{"compound": "monoclinic Ag2CdGeSe3Te", "space_group": "Cm", "system": "uniaxially strained by +0.5% along [100]", "method": "DFT (r2SCAN)", "V/N [Å³/atom]": 27.8}
{"compound": "triclinic K4Ca4AsP3", "space_group": "P-1", "method": "PET-OMat-S (machine-learned potential)", "V/N [Å³/atom]": 32.3}
{"compound": "tetragonal Y2Co5As2", "space_group": "P4/mmm", "method": "DFT (PBEsol)", "orbital contribution to the magnetic moment of the most magnetic element [μB]": 0.014, "Poisson's ratio ν_H in the Hill approximation": 0.292, "longitudinal acoustic velocity (polycrystalline average) [km/s]": 5.368, "polycrystalline transverse sound velocity [km/s]": 2.909, "elastic Debye temperature θ_D [K]": 396.0}
{"compound": "tetragonal LaCu2Ga2", "space_group": "P4/nmm", "system": "at the lattice parameters of SrCu2Ga2", "method": "DFT (PBEsol)", "incompressibility [GPa]": 85}
{"compound": "ScGa2AlN4", "space_group": "I-4", "method": "DFT (r2SCAN)", "D_calc [g/cm^3]": 4.665, "mean nearest-neighbour (NN) spacing [Å]": 1.940, "lattice parameter a [Å]": 4.563, "c [Å]": 9.143, "Sc-site bond length averaged over the 4 nearest neighbours [Å]": 2.079}
{"compound": "monoclinic MnO", "space_group": "Cm", "system": "P = 6 GPa", "method": "DFT (r2SCAN)", "d_max from O to its first coordination shell [Å]": 2.010, "volumetric strain [%]": -4.806}
{"compound": "tetragonal TaGe2", "space_group": "I4/mmm", "method": "DFT (PBEsol)", "longitudinal acoustic velocity (polycrystalline average) [km/s]": 5.473, "polycrystalline transverse sound velocity [km/s]": 3.417, "elastic Debye temperature θ_D [K]": 446.0}
{"compound": "tetragonal Ba2Zr2N5", "space_group": "P4/mmm", "method": "DFT (PBEsol)", "average DOS within approximately ±0.2 eV of the Fermi level [states/eV per atom]": 0.663, "Hill-averaged shear modulus G_H [GPa]": 38.69, "isotropic Young's modulus in the Voigt–Reuss–Hill (VRH) scheme [GPa]": 103.9, "elastic stiffness constant C11 [GPa]": 181.9, "elastic stiffness constant C12 [GPa]": 97.19, "elastic stiffness constant C13 [GPa]": 77.93}
{"compound": "hexagonal Lu6PdIn2", "space_group": "P-62m", "method": "DFT (r2SCAN)", "average DOS within approximately ±0.2 eV of the Fermi level [states/eV per atom]": 1.074}
{"compound": "trigonal TlInBiH", "space_group": "P3m1", "method": "TASK", "CBM effective mass [m_0]": 0.18}
{"compound": "trigonal In3Al3P4As2", "space_group": "P3m1", "system": "+3% biaxial strain parallel to (0001), zero out-of-plane strain", "method": "DFT (PBEsol)", "hole effective mass (harmonic mean over directions) [m_0]": 0.194, "strain energy [meV atom⁻¹]": 20.88, "half-trace of the in-plane stress tensor (compression negative) [GPa]": 4.572}
{"compound": "monoclinic In2HgTe2", "space_group": "P21/m", "method": "DFT (r2SCAN)", "remark": "doubtful: this method may have relaxed the cell to another structure than the given one", "V/N [Å³/atom]": 31.1}